Simulation summary

[r2SCAN+rVV10] Cs3Sb2Cl9 [R3m]: magnetization M = 0.00 μ_B/atom